Simulation summary

gas-phase DEA channel WOCl4(thf) + e⁻ → Cl⁻ + WOCl3(thf), thf: tetrahydrofuran / ωB97M-V//ωB97X-D3(BJ) (remark: not checked against measurements) / thermochemical threshold energy at 0 K -1.16 eV
the gas-phase ion-pair formation e⁻ + Sb(NEtMe)2(OH) → Sb(NEtMe)2⁺ + OH⁻ + e⁻ / r2SCAN-D4//ωB97X-D3(BJ) (remark: not checked against measurements) / thermochemical threshold energy at 0 K 7.77 eV
gas-phase dissociative ionization e⁻ + Se(OH)(OtBu) → Se(OH)⁺ + OtBu + 2 e⁻ / ωB97M-V//ωB97X-D3(BJ) (remark: not checked against measurements) / thermochemical threshold energy at 0 K 11.60 eV
gas-phase dissociative ionization e⁻ + TiEt4 → TiEt3⁺ (rearranged) + C2H5 + 2 e⁻ / r2SCAN-D4//ωB97X-D3(BJ) (remark: not checked against measurements) / thermochemical threshold energy at 0 K 7.75 eV
gas-phase dissociative ionization e⁻ + Pt(NH2)(acac) → Pt(acac) + NH2⁺ + 2 e⁻, acac: acetylacetonato / r2SCAN-D4//ωB97X-D3(BJ) (remark: not checked against measurements) / thermochemical threshold energy at 0 K 14.84 eV
gas-phase dissociative electron attachment e⁻ + Hf(NHtBu)(OMe)3 → Hf(NHtBu)(OMe)2⁻ + OCH3 / ωB97M-V//ωB97X-D3(BJ) (remark: not checked against measurements) / thermochemical threshold energy at 0 K 4.86 eV
gas-phase dissociative electron attachment e⁻ + S(NMe2)2 → S(NMe2)⁻ + NMe2 / PBE0-D3(BJ)//ωB97X-D3(BJ) (remark: not checked against measurements) / thermochemical threshold energy at 0 K 0.93 eV
gas-phase dissociative ionization e⁻ + GaMe(NMe2)2 → GaMe(NMe2) + NMe2⁺ (rearranged) + 2 e⁻ / ωB97M-V//ωB97X-D3(BJ) (remark: not checked against measurements) / thermochemical threshold energy at 0 K 8.95 eV
reaction LaCl3(thf)(g) + e⁻ → LaCl3⁻(g) + THF(g), thf: tetrahydrofuran / B2GP-PLYP-D3(BJ)//ωB97X-D3(BJ) (remark: not checked against measurements) / thermochemical threshold energy at 0 K 0.03 eV
the gas-phase dissociative electron attachment e⁻ + YEt2(OH) → YEt(OH)⁻ + C2H5 / B2GP-PLYP-D3(BJ)//ωB97X-D3(BJ) (remark: not checked against measurements) / thermochemical threshold energy at 0 K 1.79 eV
gas-phase dissociative ionization e⁻ + Zr(SiH3)(NMe2)3 → Zr(SiH3)(NMe2)2⁺ + NMe2 + 2 e⁻ / ωB97M-V//ωB97X-D3(BJ) (remark: not checked against measurements) / thermochemical threshold energy at 0 K 9.83 eV
gas-phase ion-pair formation e⁻ + As(NH2)(OtBu)2 → As(NH2)(OtBu)⁺ + OtBu⁻ + e⁻ / r2SCAN-D4//ωB97X-D3(BJ) (remark: not checked against measurements) / thermochemical threshold energy at 0 K 7.66 eV
W(PF3)3⁺ + PF3 + 2e⁻ channel in electron ionization of gas-phase W(PF3)4 / PBE0-D3(BJ)//ωB97X-D3(BJ) (remark: not checked against measurements) / thermochemical threshold energy at 0 K 10.04 eV
gas-phase ion-pair formation e⁻ + S(NEt2)2 → S(NEt2)⁻ + NEt2⁺ (rearranged) + e⁻ / r2SCAN-D4//ωB97X-D3(BJ) (remark: not checked against measurements) / thermochemical threshold energy at 0 K 5.80 eV
gas-phase dissociative electron attachment e⁻ + Si(GeH3)(NMe2)3 → Si(GeH3)(NMe2)2 + NMe2⁻ / B2GP-PLYP-D3(BJ)//ωB97X-D3(BJ) (remark: not checked against measurements) / thermochemical threshold energy at 0 K 3.52 eV
the gas-phase ion-pair formation e⁻ + Ti(NMe2)(OH) → Ti(OH)⁻ + NMe2⁺ (rearranged) + e⁻ / ωB97M-V//ωB97X-D3(BJ) (remark: not checked against measurements) / thermochemical threshold energy at 0 K 8.49 eV